Within rev-vdW-DF2, N2(ads) on Mo(110) precovered with cyclopentadienyl (Cp) groups at 2.3 per nm² (supercell area of 1.75 nm²) (remark: this method missed its lab check on clean surfaces; the clean surface's cell may differ in width) is found to have a ΔΔE_ads vs. clean surface (positive = weaker binding) of -0.01 eV. CH3O on Ru(10-15) precovered with C7H11 (2,4-dimethylpentadienyl) at 1.2 per nm² (1.69 nm² cell, dmpd: 2,4-dimethylpentadienyl) was studied in r2SCAN+rVV10//rev-vdW-DF2 (remark: the same calculation in rev-vdW-DF2 missed its lab check on clean surfaces; the clean surface's cell may differ in width), where its ΔΔE_ads vs. clean surface (positive = weaker binding) equals 0.13 eV. Within rev-vdW-DF2, HCHO adsorbed on Rh(111) precovered with 1.3 hfac per nm² (1.57 nm² cell, hfac: hexafluoroacetylacetonate) (remark: this method missed its lab check on clean surfaces; the clean surface's cell may differ in width) is found to have a ΔΔE_ads vs. clean surface (positive = weaker binding) of -0.07 eV. Within r2SCAN+rVV10//rev-vdW-DF2, HI adsorbed on Ir(111) precovered with 1.9 (Cp) per nm² (1.61 nm² cell) (remark: the same calculation in rev-vdW-DF2 missed its lab check on clean surfaces; the layer rearranges into a lower form than its reference; an adsorbed state may be short-lived; the clean surface was searched harder than the layer; the clean surface's cell may differ in width; it binds differently on the clean surface) is found to have a ΔΔE_ads vs. clean surface (positive = weaker binding) of 0.31 eV.